Computed values

According to r2SCAN, orthorhombic ZnHg3SeTe3 (Pmm2) (+1.6% isotropic strain within the (001) plane) has a lattice constant a of 4.564 Å, a lattice constant b of 9.130 Å, a lattice constant c of 6.232 Å, a density of 7.219 g/cm³, a mean distance to the nearest neighbour of 2.681 Å and a shortest distance from Zn to its first shell of neighbours of 2.648 Å.
At the SevenNet-l3i5 (machine-learned potential) level, rhombohedral gold indium lead antimonide (Au2In2PbSb) (R3m) shows an elastic constant C44 of 6.00 GPa, a Poisson's ratio (Hill average) of 0.435, a longitudinal speed of sound in a polycrystal of 2.349 km/s, a transverse speed of sound in a polycrystal of 0.797 km/s and an elastic Debye temperature of 90.03 K.
At the CHGNet 0.3.0 (machine-learned potential) level, tetragonal tin hafnium oxide (Sn2HfO4) (P42/mbc) shows a bulk modulus of 34 GPa.
At the MACE-MPA-0 (machine-learned potential) level, BaNiSnGe2 (I4mm) (remark: without LO-TO splitting) shows a highest zone-center phonon frequency of 184 cm-1.
At the PBEsol level, rhombohedral Mg2Sc2Cu3 intermetallic (R-3m) shows a density of states within about 0.2 eV of the Fermi level of 0.551 states/eV per atom, a shear modulus (Hill average) of 29.05 GPa, a Young's modulus (Hill average) of 76.64 GPa, an elastic constant C11 of 118.8 GPa, an elastic constant C12 of 74.98 GPa and an elastic constant C13 of 34.84 GPa.
According to PBEsol, tetragonal Y2CdCu intermetallic (P4/mmm) has an elastic constant C13 of 56.28 GPa, an elastic constant C33 of 98.92 GPa, an elastic constant C44 of 43.36 GPa, a Drude plasma energy (mean over directions) of 3.483 eV, a Drude plasma energy (in the basal plane) of 3.245 eV and a Drude plasma energy (along c) of 3.915 eV.
According to r2SCAN, hexagonal ScSeH (P-6m2) has a volume of 14.0 Å³/atom.
According to LDA, monoclinic Ga2Al3NPAs3 (Cm) has a formation energy of -0.46 eV/atom.
At the r2SCAN level, tetragonal TiHfN2O (I4mm) (remark: without LO-TO splitting) shows a highest zone-center phonon frequency of 820 cm-1.
At the r2SCAN0 level, monoclinic barium magnesium arsenide (Ba3Mg2As4) (C2/m) (at a pressure of 3 GPa) shows a theoretical smallest direct gap of 0.371 eV.
At the r2SCAN level, tetragonal lutetium nickel silicide (LuNi2Si2) (I4/mmm) (+2% strain applied along the [100] axis) shows a lowest optical phonon at the zone centre (negative if imaginary) of 133.1 cm⁻¹.
According to HSE06, InBiTe2 (R3m) has a volume of 35.2 Å³/atom.